formula, symmetry, system, method, remark, result
MoZr2TiSi8, Amm2, +2.4% shear strain between [100] and [001], PBEsol, -, density of states within about 0.4 eV of the Fermi level 0.452 states/eV per atom; energy relative to the unstrained cell 2.744 meV/atom; shear stress 2.449 GPa
AlLaSi, #109, -1.2% isotropic strain within the (001) plane, PBEsol, -, computed band gap 0.00 eV
3R-tungsten disulfide, -, -, MS2, -, mean electron mass 0.53 electron masses
MoNiP2, #194, under uniaxial strain of -1.2% in the [0001] direction, PBEsol, -, volume 13.1 Å³ per atom
As2Cl2NbV, #10, +1% isotropic strain within the (010) plane, r2SCAN, -, computed band gap 0.00 eV
cubic STO, #221, under uniaxial strain of +1% in the [001] direction, vdW-DF, doubtful, hole mass (harmonic mean over directions) 1.234 m_e
LiNiO2 (lithium nickel oxide), #12, -, MACE-MPA-0 (machine-learned potential), -, energy relative to the R-3m structure -7.21 meV/atom
LiSi2, #164, -, rSCAN, doubtful: it includes the strain energy of another functional's geometry, energy of formation 0.07 eV per atom